Calculated properties

| Formula | Symmetry | System | Theory | Result | observed |
|---|---|---|---|---|---|
| Ga4Al3P3As4 | No. 44 | - | r2SCAN | computed smallest direct gap 1.629 eV | - |
| AgAuSnO2 | No. 15 | keeping the AgAuPbO2 lattice | HSE06 | computed smallest direct gap 2.304 eV | - |
| CH4P2O | P-421m | at 3 GPa | HSE06+D3(BJ) | computed smallest direct gap 2.737 eV; hole mass (harmonic mean over directions) 0.982 m_e | - |
| Ga2AlPS3 | No. 8 | - | HSE06 | computed smallest direct gap 2.225 eV | - |
| triclinic CaGe2O5 | - | - | HSE06 | computed smallest direct gap 4.666 eV | - |
| Bi2GeO5 | No. 36 | -3.6% strain applied along the [010] axis | HSE06 | computed smallest direct gap 4.017 eV | Bi2GeO5 (orthorhombic, Cmc21): optical gap 3.35 eV (powder, nanostructure, from absorption edge near 370 nm, nanosheet microflowers, UV-vis diffuse reflectance) |
| silicon diselenide (SiSe2) | No. 164 | under biaxial strain of +0.75% in the (0001) plane | r²SCAN+rVV10 | computed smallest direct gap 1.438 eV | - |
| sodium lanthanum titanate (NaLaTi2O6) | No. 123 | under uniaxial strain of +1.6% in the [110] direction, other dimensions fixed | HSEsol | computed smallest direct gap 3.548 eV | - |
| orthorhombic perovskite lead zirconate | No. 55 | under biaxial strain of +1% in the (001) plane | GW (G₀W₀@r²SCAN) | computed smallest direct gap 3.734 eV | - |
| Ag2HgSiSTe3 | Cm | - | PBEsol+U | computed smallest direct gap 0.305 eV | - |
| Fr3HI2 | No. 164 | - | HSE06 | computed smallest direct gap 3.753 eV; shear modulus (Hill average) 3.60 GPa; Young's modulus (Hill average) 9.34 GPa; elastic constant C11 10.59 GPa; elastic constant C12 5.75 GPa; elastic constant C13 6.00 GPa | - |
| Sc4S4TeSe | No. 12 | - | HSE06+D3 | computed smallest direct gap 2.132 eV | - |
| bismuth sulfide (Bi2S3) | No. 159 | +1.6% biaxial (0001) strain at constant perpendicular cell length | HSE06 | computed smallest direct gap 1.958 eV; hole mass (harmonic mean over directions) 1.351 m_e; energy relative to the unstrained cell 1.766 meV/atom; mean in-plane stress, positive in tension 0.709 GPa | Bi2S3 (Pnma): smallest direct gap 1.7 eV (electrodeposited film) |
| magnesium aluminate spinel | No. 227 | under biaxial strain of -1.5% in the (110) plane | TASK | computed smallest direct gap 8.012 eV | - |
| Na5InF8 | No. 166 | - | LDA | computed smallest direct gap 4.321 eV | - |
| Li2CuBiS4 | No. 121 | - | mTASK | computed smallest direct gap 0.402 eV | - |